Crystal & Symmetry & Theory & Result \\
\hline
tetragonal LaMgGa$_3$ & I-4m2 & r2SCAN & Re(ε) at 633 nm 2.9; ε″(633 nm) 26 \\
Gd2GeO5 & C2/c & HSE06 & computed electronic band gap 5.68 eV \\